Computed values

With PBEsol+DMFT, we obtain for Sr₃Fe₂SnO₉ in P3̄m1 a long-time d-shell moment in the paramagnet (maximum over sites) of 3.794 μ_B and a largest instantaneous d-shell magnetic moment of 3.951 μ_B. With PBEsol+DMFT, we obtain for Bi_Mn (8-fold site) in La₃Mn₂Sb₃O₁₄ in R3̄m (1 in 4) a long-time d-shell moment in the paramagnet (maximum over sites) of 4.845 μ_B and a largest instantaneous d-shell magnetic moment of 4.862 μ_B. With PBEsol+DMFT, we obtain for Co6BGe2 in P-62m a long-time d-shell moment in the paramagnet (maximum over sites) of 0.467 μ_B, a largest instantaneous d-shell magnetic moment of 1.470 μ_B and a mass enhancement m*/m of 1.796. Calculations on Mn_Cu in Pt₂CuAl in P4/mmm (12.5% Mn) with PBEsol+DMFT yield a long-time d-shell moment in the paramagnet (maximum over sites) of 3.746 μ_B and a largest instantaneous d-shell magnetic moment of 3.875 μ_B. Calculations on Cu substituting for Ta (site 1 of 2) in SrTa4O11 in P6322 (1 in 8) with PBEsol+DMFT yield a long-time d-shell moment in the paramagnet (maximum over sites) of 0.014 μ_B and a largest instantaneous d-shell magnetic moment of 0.973 μ_B. With PBEsol+DMFT, we obtain for Fe substituting for Sn in Sc2TiSnN in P4/mmm (25% Fe) a long-time d-shell moment in the paramagnet (maximum over sites) of 0.327 μ_B and a largest instantaneous d-shell magnetic moment of 1.871 μ_B. With PBEsol+DMFT, we obtain for O_N (site 1 of 7) in Ta₃Nb₄N₇ in Amm2 (7.14% O) a long-time d-shell moment in the paramagnet (maximum over sites) of 0.024 μ_B and a largest instantaneous d-shell magnetic moment of 1.571 μ_B. Calculations on Y₆FeSb₂ in P6̄2m with PBEsol+DMFT yield a long-time d-shell moment in the paramagnet (maximum over sites) of 0.467 μ_B and a largest instantaneous d-shell magnetic moment of 1.924 μ_B.